ZnSe2O5 (Pbcn)
functional: DFT-r2SCAN
conduction-band Fröhlich electron–phonon coupling constant: 3.67
electron polaron binding energy: 202 meV
electron polaron mass: 3.9 m_0
αh: 3.58
h⁺ polaron binding energy: 197 meV
hole polaron effective mass: 3.7 m_0

LiSrBO3 (P2_1/c)
functional: DFT-r2SCAN
distance to the convex hull: 0.0 meV/atom
cohesion energy: 5.87 eV atom⁻¹
density ρ: 3.63 g/cc

BiMgVO5 (P2_1/c)
functional: DFT-r2SCAN
Bi a-axis RMS displacement at 298 K: 0.082 Å
root-mean-square displacement of bismuth atoms along b at 298 K: 0.075 Å
u_rms,∥c(Bi, 298 K): 0.081 Å
Mg a-axis RMS displacement at 298 K: 0.078 Å
root-mean-square displacement of magnesium atoms along b at 298 K: 0.084 Å
u_rms,∥c(Mg, 298 K): 0.085 Å

Mg2FeAsO6 (R3)
functional: r2SCAN+U
mean onsite force constant of the magnesium atoms: 186 N/m
mean onsite force constant of the iron atoms: 251 N/m
mean onsite force constant of the arsenic atoms: 522 N/m
mean onsite force constant of the oxygen atoms: 236 N/m

erbium oxysulfide (P-3m1), 300 K
functional: DFT-r2SCAN
lattice heat conductivity: 16 W/m·K
κ_lat without phonon-isotope scattering: 16 W/m·K
κL at 100 nm grain size: 8.8 W/m·K
thermal diffusivity of the lattice: 7.2 mm²/s
CV: 2.21 MJ/(m³ K)
anharmonic phonon linewidth as a percentage of phonon frequency (weighted by heat capacity): 1.1

paralstonite barium calcium carbonate
functional: DFT-r2SCAN
specific heat at constant volume at 298 K: 0.546 kJ/(kg K)

CaB2S3O13 (P2_1/m), electrons
functional: HSE06 + SOC
Seebeck coefficient S at T = 600 K and doping concentration 1e+18 cm⁻³: -522 uV/K
Seebeck coefficient S at T = 600 K and doping concentration 1e+19 cm⁻³: -326 uV/K
Seebeck coefficient S at T = 600 K and doping concentration 1e+20 cm⁻³: -150 uV/K
Seebeck coefficient S at T = 600 K and doping concentration 1e+21 cm⁻³: -15 uV/K

tantalum oxynitride (I4_1md)
functional: DFT-r2SCAN
frequency of the most intense IR-active phonon: 512 cm^-1
IIR of the strongest band: 3519 km/mol
total intensity of the IR-active modes: 6937 km/mol
frequency of the highest polar LO mode: 848 cm^-1

gamma-indium monoselenide (R3m), electrons
functional: HSE06 + SOC
Seebeck coefficient S at T = 600 K and doping concentration 1e+18 cm⁻³: -321 uV/K
Seebeck coefficient S at T = 600 K and doping concentration 1e+19 cm⁻³: -144 uV/K
Seebeck coefficient S at T = 600 K and doping concentration 1e+20 cm⁻³: -51 uV/K

ZnBeO2 (I-42d), electrons
functional: HSE06 + SOC
Seebeck coefficient S at T = 900 K and doping concentration 1e+18 cm⁻³: -516 uV/K
Seebeck coefficient S at T = 900 K and doping concentration 1e+19 cm⁻³: -320 uV/K
Seebeck coefficient S at T = 900 K and doping concentration 1e+20 cm⁻³: -142 uV/K

Fe(SeO4)F (C2/c)
functional: r2SCAN+U and HSE06
static dielectric constant: 9.8

SrYAgSe3 (Cmcm)
functional: DFT-HSE06
optical permittivity ε_opt: 6.39
refractive index (RI): 2.53
optical anisotropy Δn: 0.111
below-bandgap Fresnel reflectance: 0.187
high-frequency polarizability α∞: 23.3 Å³ per formula unit